Calculated properties

r²SCAN+rVV10 run on K2AuAsI6 (R3) finished: theoretical direct gap Eg,dir with spin-orbit coupling included = 1.72 eV
r²SCAN+rVV10 run on CsHfS3 (C2/c) finished: theoretical direct gap Eg,dir with spin-orbit coupling included = 2.07 eV
r²SCAN+rVV10 run on AgBr6NaPt (P-31c) finished: theoretical direct gap Eg,dir with spin-orbit coupling included = 1.22 eV
r²SCAN+rVV10 run on CaI2·8H2O (P-1) finished: theoretical direct gap Eg,dir with spin-orbit coupling included = 4.09 eV